{"compound": "V7Co", "space_group": "Pm-3, #200", "method": "HSE06", "remark": "doubtful: it includes the strain energy of another functional's geometry", "formation energy from the elements [eV atom⁻¹]": -0.01}